DFT results

* amorphous SiO2 surface with 4.1 OH groups per nm², band of the O-H stretch of OH bonded to Si (2 modes per cell) at the reacting site after the step O-H* + O-HfBr3* → (O)2HfBr2* + HBr (earlier: HfBr4 binds at O-H and loses Br as HBr), supercell cross-section 1.5 nm²: PBEsol (remark: one small patch, and a learned potential made the glass; the product may have lower forms) mean length of the stretching bonds 0.971 Å